First-principles data

1. Be2SnSiAs4 in Pc: HSE06 calculated band gap 1.04 eV